Calculated properties

PtHf4Ge in #124 by DFT-r2SCAN -> Hf 5d PDOS per atom integrated over occupied states 3.0, Hf 5d-band center vs. EF (occupied states) -1.76 eV, Pt 5d PDOS per atom integrated over occupied states 8.8, Pt 5d-band center vs. EF (occupied states) -4.42 eV, Ge 4s PDOS per atom integrated over occupied states 1.3, Ge 4s-band center vs. EF (occupied states) -9.12 eV
Ga2Nb5Ge in #140 by DFT-r2SCAN -> Nb 4d PDOS per atom integrated over occupied states 4.2, Nb 4d-band center vs. EF (occupied states) -1.93 eV, Ga 4s PDOS per atom integrated over occupied states 1.0, Ga 4s-band center vs. EF (occupied states) -7.02 eV, Ga 4p PDOS per atom integrated over occupied states 2.3, Ga 4p-band center vs. EF (occupied states) -2.77 eV
U2N3 in P-3m1 by DFT-r2SCAN -> U 6d PDOS per atom integrated over occupied states 1.7, U 6d-band center vs. EF (occupied states) -4.16 eV, U 5f PDOS per atom integrated over occupied states 2.7, U 5f-band center vs. EF (occupied states) -1.57 eV, N 2p PDOS per atom integrated over occupied states 3.7, N 2p-band center vs. EF (occupied states) -3.61 eV
SnScRbBr6 in #149 by r2SCAN+rVV10 -> Br 4p PDOS per atom integrated over occupied states 5.5, band center ε_4p − E_VBM of occupied Br states -2.22 eV
TmTb2Na3S6 in #12 by DFT-r2SCAN -> Tb 5d PDOS per atom integrated over occupied states 1.8, Tm 5d PDOS per atom integrated over occupied states 1.8, S 3p PDOS per atom integrated over occupied states 4.9, band center ε_3p − E_VBM of occupied S states -1.55 eV
AlIn3Pt12 in #123 by DFT-r2SCAN -> Al 3p PDOS per atom integrated over occupied states 2.1, Al 3p-band center vs. EF (occupied states) -5.01 eV
La2Pt4GaGe3 in P-4m2 by DFT-r2SCAN -> La 5d PDOS per atom integrated over occupied states 2.1, La 5d-band center vs. EF (occupied states) -2.79 eV, La 4f PDOS per atom integrated over occupied states 0.2, La 4f-band center vs. EF (occupied states) -2.22 eV, Pt 5d PDOS per atom integrated over occupied states 8.9, Pt 5d-band center vs. EF (occupied states) -3.80 eV
CoMnY2 in #160 by r2SCAN+rVV10 -> Y 4d PDOS per atom integrated over occupied states 2.0, Y 4d-band center vs. EF (occupied states) -1.52 eV, Mn 3d PDOS per atom integrated over occupied states 5.8, Mn 3d-band center vs. EF (occupied states) -2.22 eV, Co 3d PDOS per atom integrated over occupied states 7.9, Co 3d-band center vs. EF (occupied states) -1.74 eV
CaAu2Zn2 in P4/nmm by DFT-r2SCAN -> Au 5d PDOS per atom integrated over occupied states 9.8, Au 5d-band center vs. EF (occupied states) -4.92 eV, Zn 3d PDOS per atom integrated over occupied states 10, Zn 3d-band center vs. EF (occupied states) -7.56 eV
YRhPt4 in Cmmm by DFT-r2SCAN -> Y 4d PDOS per atom integrated over occupied states 1.9, Y 4d-band center vs. EF (occupied states) -3.13 eV, Pt 5d PDOS per atom integrated over occupied states 8.9, Pt 5d-band center vs. EF (occupied states) -3.54 eV, Rh 4d PDOS per atom integrated over occupied states 8.3, Rh 4d-band center vs. EF (occupied states) -2.55 eV
HgLaRbCl6 in #163 by r2SCAN+rVV10 -> Rb 4p PDOS per atom integrated over occupied states 6.0, band center ε_4p − E_VBM of occupied Rb states -8.35 eV, La 5d PDOS per atom integrated over occupied states 1.5, La 4f PDOS per atom integrated over occupied states 0.2, band center ε_4f − E_VBM of occupied La states -0.88 eV, Hg 5d PDOS per atom integrated over occupied states 10
Cu2KRbF8 in #82 by DFT-r2SCAN -> Rb 4p PDOS per atom integrated over occupied states 6.0, band center ε_4p − E_VBM of occupied Rb states -7.07 eV, K 3p PDOS per atom integrated over occupied states 6.0, band center ε_3p − E_VBM of occupied K states -9.79 eV, Cu 3d PDOS per atom integrated over occupied states 8.8, band center ε_3d − E_VBM of occupied Cu states -2.06 eV